According to DFT-HSE06, the nitrogen-vacancy pair (NO–VO) in IGZO in P2/m (ordered-cation model, one O site coordinated by 2 Ga and 2 Zn at 2.03 Å on average, another O site by 3 In and 1 Zn at 2.12 Å on average, total magnetization 1 μB (q = +2) and 0 μB (q = +1), q = +1 in a metastable geometry) (remark: the pair isn't bound at some charges; such barriers missed their lab check, and real ones can be far lower) has a classical barrier to electron trapping by the defect in charge state +2, from configuration-coordinate curves of 0.06 eV, a Marcus electron-capture barrier, q = +2 of 0.05 eV, a classical barrier for hole capture at charge state +1 (configuration-coordinate diagram) of 0.05 eV and a ΔEb for h⁺ capture (Marcus), initial charge state +1 of 0.04 eV. According to PBE0-D3(BJ)//ωB97X-D3(BJ), gaseous WCl2Br (name: bromodichlorotungsten) (remark: not checked against measurements; a ground state's spin is unsure) has an adiabatic ionisation potential (AIP) of 8.12 eV. According to transition-state theory on HSE06-D3(BJ)//r2SCAN+rVV10 with a ωB97M-V cluster correction, the etch step (*O)2Si(OH)2 + H2O(g) → (*O)Si(OH)3 + *OH (H2O breaking the Si-O back bond, with a neighbouring group of the surface as the proton's relay) on α-quartz SiO2(0001) with 9.7 geminal silanols per nm² (1.44 nm² cell) (remark: r2SCAN+rVV10 missed its lab check on barriers; a higher saddle may lie on the way) has a log10 of the reaction rate per free site in s⁻¹ from the gas phase at 1 Torr and 25 °C of -25.6, a log10 of the reaction rate per free site in s⁻¹ from the gas phase at 1 Torr and 250 °C of -14.1, a log10 of the reaction rate per free site in s⁻¹ from the gas phase at 1 Torr and 600 °C of -7.9, a log₁₀[k(25 °C)/s⁻¹] for reaction from the adsorbed complex of -22.6, a log₁₀[k(250 °C)/s⁻¹] for reaction from the adsorbed complex of -8.0 and a log₁₀[k(600 °C)/s⁻¹] for reaction from the adsorbed complex of -0.3. According to RPBE, one adsorbed Cu atom at a B-type step (triangular microfacet) of Cu(111) with an alternating Cu–Al step edge (remark: the same calculation in r2SCAN+rVV10 missed its lab check on barriers; the added element's arrangement is assumed) has an Ea for hopping on the upper terrace of 0.066 eV, a hop barrier for an adatom attached at the step's foot, moving along the step of 0.331 eV, an Ea for step descent by hopping (initial state at the upper step edge) of 0.317 eV, an ES barrier for descent by hopping, E_saddle(step) − E_saddle(terrace) of 0.187 eV, a step-descent barrier by exchange, from the upper step edge of 0.144 eV and an additional step-edge barrier for exchange descent, taken as descent saddle energy minus terrace saddle energy of 0.014 eV. According to ωB97M-V/SMD//B3LYP-D4, the HCl-mediated splitting of the Ga–O bond in the Ga(OH)2(H2O)-OSi(OH)3 cluster model of gallium silicate in aqueous media (3 more waters included explicitly, 1 mol dm⁻³ etchant with its components already associated, metal first takes up the new ligand) (remark: this method missed its lab check; the change with temperature is unreliable; the metal has fewer neighbors than in many solids, so may react far more easily than its film; the metal may hold too few waters; ωB97M-V's barriers on metals are below measured ones; forms with a further bridge, which can be much lower, were left out) has an effective activation Gibbs energy at 80 °C (maximum rise above the lowest preceding minimum, reactants included) of 30.0 kJ mol⁻¹ and a log10 k (Eyring, per bond, k in s⁻¹, 80 °C, 1 M preassociated etchant) of 8.4. According to ωB97M-V//r2SCAN+rVV10, the ligand transfer F* + BCl3 → Cl* + BFCl2, which hands Cl to a top Hf atom (originally bonded to 6 F) on HfF4(100) surface (1.52 nm² surface cell) (remark: not checked against measurements) has an E_ads before reaction (negative = bound) of -0.61 eV, an energy of the separated products relative to the separated reactants of -0.39 eV, a reaction energy from the separated reactants to the adsorbed products, before desorption of -0.66 eV and a ΔE_des of the gaseous product of 0.26 eV. At the harmonic transition-state theory on RPBE//rev-vdW-DF2 level, the reaction H2* → 2 H* on Rh(111) precovered with 13.9 H per nm² (1.01 nm² cell) (remark: the saddle is mainly another motion than the bond's breaking) shows a log10 k_fwd (s⁻¹) at 200 °C of 12.8, a log10 k_fwd (s⁻¹) at 300 °C of 12.7, a log10 k_fwd (s⁻¹) at 400 °C of 12.7, a log10 kb (s⁻¹ per site, unit coverages) at 300 °C of 7.4 and a log10 of the unblocked reaction probability per gas-surface encounter at 300 °C (no blocking by the layer) of -2.4. At the r2SCAN on r2SCAN+rVV10 geometries level, the reaction Si-H + HCl → Si-Cl + H2 of one molecule with one Si-H bond in hydrogenated amorphous silicon carbide (a-SiC:H, 42 at.% H, Si40C44H60 cell) (one 1.48 Å bond taken as typical, bond lengths at the attacked Si: 1.48 Å to H and 1.85, 1.87, 1.89 Å to C, outgoing H attached to 1 Si) (remark: barely checked against measurements; the glass is a bond-switching model; probably about 0.2 eV too low, to judge by coupled cluster on molecules) shows a reaction barrier measured from the free molecule and the empty glass of 2.00 eV and an Ea (from the molecule's lowest state next to the bond) of 1.66 eV. At the ωB97M-V without VV10//ωB97X-D3(BJ) level, gaseous SiCpH2 (name: (cyclopentadienyl)dihydridosilicon) shows an electric dipole moment of 0.45 D. At the PBE0-D3(BJ)//ωB97X-D3(BJ) level, gaseous TaCl2(OEt) (name: dichloro(ethoxo)tantalum) (remark: not checked against measurements) shows an IP_vert of 6.84 eV, an adiabatic ionisation potential (AIP) of 6.71 eV, a vertical electron affinity of 0.52 eV, an AEA of 0.72 eV and a vertical electron detachment energy of the anion of 0.98 eV. At the DFT-r2SCAN level, Ca+V co-substituted rocksalt AlN (cation-site fractions: 16.7% Ca, 8.33% V) (fully relaxed, single Al36Ca8V4N48 SQS) (remark: not checked against measurements) shows an a of 4.233 Å. At the ωB97M-V//ωB97X-D3(BJ) level, the reactant complex of the gas-phase ligand exchange Cu(Me-amd) + BH3 → CuH + BH2N(C(CH3)(NCH3))(CH3) (singlet; Me-amd: N,N'-dimethylacetamidinate) (remark: not checked against measurements) shows an enthalpy relative to the separated reactants at 298 K of -110.4 kJ mol⁻¹.